Simulation summary

Crystal	Space group	System	Theory	Remark	Result
cubic Li3Bi	Fm-3m	In substituting for Li (next to 4 Bi and 4 Li), 4.17% In	PBEsol	-	calculated gap between filled and empty levels 0.000 eV
ordered WSSe0.5Te0.5	P3m1	niobium substitutional on tungsten (Nb_W) (next to 3 S and 3 Te), sublattice concentration 1/8	r2SCAN+rVV10	-	calculated gap between filled and empty levels 0.000 eV
Ga2InPAs2	P3m1	silicon substitutional on gallium (Si_Ga) (next to 1 As and 3 P), x_Si = 25%	PBE+D3	-	calculated gap between filled and empty levels 0.000 eV
MoV2O8	-	tin substitutional on vanadium (Sn_V) (site 2 of 2) in a sheet, sublattice concentration 1/6	HSE06	-	calculated gap between filled and empty levels 2.798 eV; net spin moment of the cell 1 μB; largest spin moment on one atom 0.777 μB
WOSe	P-6m2	Nb substituting for W (next to 6 O), 12.5% Nb	rev-vdW-DF2	-	calculated gap between filled and empty levels 0.000 eV; calculated widest gap near the Fermi level 0.211 eV
AlIn2N3	P-3m1	tin substitutional on indium (Sn_In) (site 1 of 2), x_Sn = 25%	PBEsol	-	calculated gap between filled and empty levels 0.000 eV
Al4In2NAs5	P3m1	neutral indium antisite on the aluminum site (In_Al) (site 2 of 4), 36-atom supercell	PBE	-	calculated gap between filled and empty levels 0.000 eV
TiMg2GeO6	R3	neutral germanium self-interstitial (Ge_i), 40-atom supercell	HSE03	-	calculated gap between filled and empty levels 2.583 eV
Zn4Cd2Se3Te3	P3m1	aluminum substitutional on cadmium (Al_Cd) (site 2 of 2), x_Al = 25%	vdW-DF-cx	-	calculated gap between filled and empty levels 0.000 eV
Ta3NbN4	Cmm2	S substituting for N (next to 2 Nb and 4 Ta), 25% S	rev-vdW-DF2	-	calculated gap between filled and empty levels 0.000 eV
Li2PNO6	R32	Pt substituting for Li, 7.14% Pt	r2SCAN	-	calculated gap between filled and empty levels 0.000 eV
SnZrS4	P3m1	antimony substitutional on sulfur (Sb_S) (site 4 of 4), sublattice concentration 1/16	AM05	doubtful: the moment doesn't fit the electron count, so bands are partly filled on this k-mesh	calculated gap between filled and empty levels 0.000 eV
VS2O8	R3	-	HSE06	-	calculated gap between filled and empty levels 1.534 eV; largest spin moment on one atom 0.873 μB
GaInAlPSb2	P2_1	neutral phosphorus-site vacancy (V_P), 24-atom supercell	PBEsol	-	calculated gap between filled and empty levels 0.000 eV
In2Si2O7	C2/m	N substituting for O (site 2 of 3), 14.3% N	HSE06@PBE	-	calculated gap between filled and empty levels 2.219 eV; net spin moment of the cell 1 μB; largest spin moment on one atom 0.264 μB
MoSeTe	P-3m1	P substituting for Se, 1 in 8	r2SCAN	-	calculated gap between filled and empty levels 0.000 eV